First-principles data

Within r2SCAN+rVV10, S adsorbed on clean Ir(111), coverage 11.8 nm⁻² (0.76 nm² cell) (remark: a rebuilt layer, which a real surface needn't reach; from a provisional projection) is found to have a mean ICOHP in the starting surface of the iridium–iridium back bonds that remain intact, surface Ir subsequently bonded to 1 added S of -1.50 eV and a ⟨ICOHP⟩ of intact Ir–Ir backbonds, after modification, surface Ir with 1 added S of -1.42 eV.